We ran DFT (PBEsol) on CeCu2In (space group Fm-3m) and found that its ΔEf is -0.2 eV atom⁻¹.

When a sheet of HfZrTaS6 (space group P312) (1 layer) is calculated with r2SCAN+SOC (remark: doubtful: it includes the strain energy of another functional's geometry), the ΔEf is -1.6 eV atom⁻¹.

When MoW2Pt12 (space group I4/m) is calculated with DFT (PBEsol), the ΔEf is -0.3 eV atom⁻¹.

We ran N12 on LaAsP (space group P21/c) and found that its ΔEf is -1.1 eV atom⁻¹.

When ordered GeSb2S0.5Te3.5 (space group Pm) is calculated with r2SCAN+rVV10, the ΔEf is -0.1 eV atom⁻¹.

We ran DFT (PBEsol) on YFe2BSi (space group I4mm) (remark: doubtful: it relaxed to a cell whose proportions differ from the given one's by over 8%) and found that its ΔEf is -0.6 eV atom⁻¹.

We ran hybrid DFT (HSE06) on CaRh2Ge2 (space group I4/mmm) (remark: doubtful: it includes the strain energy of another functional's geometry) and found that its ΔEf is -1.0 eV atom⁻¹.

We ran DFT (PBEsol) on W8Ru (space group I4/mmm) and found that its ΔEf is 0.1 eV atom⁻¹.

When CdSnPAs (space group I2_12_12_1) is calculated with DFT (PBEsol), the ΔEf is -0.1 eV atom⁻¹.

When In5AlP4Sb2 (space group Cm) is calculated with DFT (r2SCAN), the ΔEf is -0.3 eV atom⁻¹.

When AgSn2As3 (space group Cc) is calculated with DFT (r2SCAN) (remark: doubtful: it includes the strain energy of another functional's geometry), the ΔEf is 0.0 eV atom⁻¹.

We ran r2SCAN+D3(BJ) on SrAg2TeS (space group Cmcm) (remark: doubtful: it includes the strain energy of another functional's geometry) and found that its ΔEf is -0.9 eV atom⁻¹.

When IrNi5Zn4 (space group P4/mmm) is calculated with TM (remark: doubtful: it includes the strain energy of another functional's geometry), the ΔEf is -0.2 eV atom⁻¹.

When Ru2Ni3Cu2 (space group R3m) is calculated with DFT (r2SCAN) (remark: doubtful), the ΔEf is 0.1 eV atom⁻¹.

We ran hybrid DFT (HSE06) on Ge3Te4 (space group C2/m) (remark: doubtful: it includes the strain energy of another functional's geometry) and found that its ΔEf is 0.0 eV atom⁻¹.

When a sheet of InSnCrF6 (space group P3) (1 layer) is calculated with MS1 (remark: doubtful: it includes the strain energy of another functional's geometry), the ΔEf is -2.3 eV atom⁻¹.

We ran SOGGA on NaLiCuAs (space group Ama2) and found that its ΔEf is -0.3 eV atom⁻¹.

We ran DFT (PBEsol) on ordered Mg0.25Cd0.5Hg0.25Se (space group I-42m) and found that its ΔEf is -0.6 eV atom⁻¹.

When ordered Hf0.5Zr1.5Au (space group P4mm) is calculated with DFT (LDA) (remark: doubtful: it includes the strain energy of another functional's geometry), the ΔEf is -0.4 eV atom⁻¹.

We ran hybrid DFT (HSE06) on Ba2LaRuS5O (space group I4mm) (remark: not the ground state; doubtful: it includes the strain energy of another functional's geometry) and found that its ΔEf is -1.6 eV atom⁻¹.

We ran DFT (r2SCAN) on TaCrGe (space group P-62m) and found that its ΔEf is -0.2 eV atom⁻¹.

When tungsten ditelluride (space group Pmn2_1) is calculated with HSE06+D3(BJ), the ΔEf is -0.1 eV atom⁻¹. Measurements on it find a formation enthalpy of -38 kJ/mol (single crystal, 298.15 K, fluorine combustion calorimetry).

When Bi2Sb4S3Te6 (space group Cm) is calculated with r2SCAN+D3(BJ), the ΔEf is -0.2 eV atom⁻¹.

We ran DFT (r2SCAN) on Sc2Ge (space group P4/nmm) and found that its ΔEf is -0.8 eV atom⁻¹.